Calculated properties

Calculations on substitutional Sn on the Al site (Sn_Al) (site 1 of 5) in Al10MoW in P312 (1 of 30 replaced) with PBEsol yield a DOS near E_F (about ±0.4 eV) of 0.209 states/eV per atom.

Calculations on a neutral In-on-Pt antisite (In_Pt) (site 3 of 4) in In2Pt9Zn in P4/mmm (supercell of 24 atoms) with r2SCAN yield a DOS near E_F (about ±0.4 eV) of 0.559 states/eV per atom.

With HSE12, we obtain for a neutral Ga-on-Al antisite (Ga_Al) in AlGa4Pd in I4/mcm (supercell of 24 atoms) (remark: doubtful) a DOS near E_F (about ±0.4 eV) of 0.202 states/eV per atom.

Calculations on the (001) surface of Mn4CuS8 in F-43m (9.2 Å film) with HSE06 (remark: not the ground state) yield a DOS near E_F (about ±0.2 eV) of 0.155 states/eV per atom, a spin polarization ratio near the Fermi energy of 100 % and a highest spin moment of any atom of 3.789 μ_B.

Calculations on the Ga3Y(111) surface in Pm-3m (9.7 Å thick film) with LDA (remark: doubtful: it includes the strain energy of another functional's geometry) yield an E_surf of 1.20 J/m².

Calculations on a (100) thin film of Cu2Si2Y (thickness ~8 Å, Ni replacing the outermost Cu atoms) with PBEsol yield a DOS near E_F (about ±0.2 eV) of 0.681 states/eV per atom.

With LDA, we obtain for neutral interstitial Cu (Cu_i) in cuprous hexafluoroantimonate in Fm-3m (supercell of 32 atoms) a DOS near E_F (about ±0.4 eV) of 0.479 states/eV per atom, a spin polarization ratio near the Fermi energy of -10.44 %, a net μ_spin per cell of 0.143 μ_B and a highest spin moment of any atom of 0.140 μ_B.

With MS2, we obtain for HfW2C2 in R-3m a DOS near E_F (about ±0.4 eV) of 0.419 states/eV per atom.